First-principles data

1. SnI3 + F⁺ dissociation channel of isolated SnFI3⁺: ωB97M-V//ωB97X-D3(BJ) (remark: not checked against measurements) dissociation energy at 0 K 12.32 eV